First-principles data

K4MnBr6 (space group R-3c)
functional: r2SCAN+U+rVV10
avg. Bader vol. (K): 21.6 Å3
avg. Bader vol. (Mn): 12.4 Å3
avg. Bader vol. (Br): 40.4 Å3

ScCuZn4 (space group Pmma)
functional: r2SCAN meta-GGA
400–700 nm absorption cross section per volume of a sphere in water in the small-particle limit: 15 μm²/μm³
700–1350 nm absorption cross section per volume of a sphere in water in the small-particle limit: 5.1 μm²/μm³

Sc3IrZn8 (space group R3m)
functional: r2SCAN meta-GGA
avg. Bader vol. (Sc): 11.6 Å3
avg. Bader vol. (Ir): 24.2 Å3
avg. Bader vol. (Zn): 15.8 Å3

Sc7Zr2 (space group Cmcm)
functional: r2SCAN meta-GGA
orbital-resolved DOS at E_F for Sc 3d (eV⁻¹ per Sc atom): 0.85
orbital-resolved DOS at E_F for Zr 4d (eV⁻¹ per Zr atom): 1.05

Mg5Au4Bi (space group P4/mmm)
functional: r2SCAN meta-GGA
colour parameter L*: 94
a*: -1
CIELAB b* (+ yellow, − blue): 3
CIELAB chroma C*: 3

Na2CeYO4 (space group P2/m)
functional: r2SCAN+U
avg. Bader vol. (Na): 8.8 Å3
avg. Bader vol. (Ce): 17.9 Å3
avg. Bader vol. (Y): 12.8 Å3
avg. Bader vol. (O): 17.3 Å3

SrNi2Rh (space group R-3m)
functional: r2SCAN meta-GGA
avg. Bader vol. (Sr): 20.1 Å3
avg. Bader vol. (Ni): 16.4 Å3
avg. Bader vol. (Rh): 24.1 Å3

BaSr2PbCl8 (space group Pmmm)
functional: HSE06 hybrid DFT
calculated band-gap energy: 5.43 eV